First-principles data

r2SCAN meta-GGA predicts that tetragonal AlFe4Si3 (P4/mmm, #123) has an energy of formation of -0.3 eV per atom.